Within r2SCAN, Y3Pd2Ga (P4/mmm) (remark: metallic, and in good metals electrons carry most of the heat) is found to have a κ$_{el}$ at room temperature from the Wiedemann–Franz relation of 32 W/(m·K), a Pugh's ductility index (B/G) of 2.52, a P-wave velocity V$_P$ of 4.35 km s⁻¹, a transverse sound velocity of 2.22 km s⁻¹, an average sound velocity of 2.48 km s⁻¹, a Debye temperature of 264 K and a κ$_{min}$ of 0.62 W/(m·K). Ba$_5$SnI$_4$ (I4/m, #87) was studied in r2SCAN+rVV10, where its 5p orbital population per Ba atom (occupied states) equals 6.0, its DOS-weighted average of E − E$_F$ over occupied Ba 5p states equals -14.99 eV, its 5s orbital population per Sn atom (occupied states) equals 1.7, its DOS-weighted average of E − E$_F$ over occupied Sn 5s states equals -6.66 eV, its 5p orbital population per Sn atom (occupied states) equals 4.5 and its DOS-weighted average of E − E$_F$ over occupied Sn 5p states equals -1.24 eV. Within r2SCAN+U+rVV10, LaAg2MnCl8 (P-1) is found to have a V/N of 24.6 A^3/atom. Within r2SCAN+rVV10, KNa2CuBr4 (Cmcm) is found to have an electron effective mass along the a axis of 0.30 m_e, an electron effective mass along c of 0.39 m_e and an electron effective mass along [010] of 0.39 m_e. Within r2SCAN, Sr$_2$NiAuAs$_2$ (P$\bar{6}$m2, #187) is found to have a reflectance trough wavelength of 650 nm and a reflectivity at the dip wavelength of 30 %. Tl$_3$Bi$_2$CrSe$_6$ (C2/m, #12) was studied in r2SCAN+rVV10, where its Cr-projected spin moment magnitude from a calculation with spin-orbit coupling equals 2.95 μB and its net spin magnetisation including spin-orbit coupling equals 2.98 μB per formula unit. Ti$_4$C$_2$As (Cmcm, #63) was studied in r2SCAN, where its compression modulus equals 189 GPa. C$_{20}$H$_{24}$Cl$_2$N$_8$Ru (I4, #79) was studied in r2SCAN+rVV10, where its dE_g/dP equals -66.5 meV/GPa, its theoretical band-gap deformation potential dE_g/d ln V equals 0.76 eV, its theoretical volume deformation potential of the minimum direct band gap equals 0.76 eV and its bulk modulus equals 11.4 GPa. LaPdPb (P$\bar{6}$2m, #189) was studied in r2SCAN, where its compression modulus equals 80 GPa. TlI$_2$Br$_6$ (C2/c, #15) was studied in r2SCAN+rVV10, where its DOS at E$_F$ equals 0.32 per eV per atom. Bi$_3$AsS$_3$ (P2$_1$/m, #11) was studied in r2SCAN+rVV10 shifted to the HSE06 gap, where its refractive index at 589 nm for light polarized along b equals 4.12, its refractive index at 589 nm for light polarized along a equals 4.52 and its RI (λ = 589 nm, ⊥ ab plane) equals 5.11. TlMnSn$_2$Cl$_8$ (P$\bar{1}$, #2) was studied in r2SCAN+U+rVV10, where its local magnetic moment on Mn equals 3.77 μB.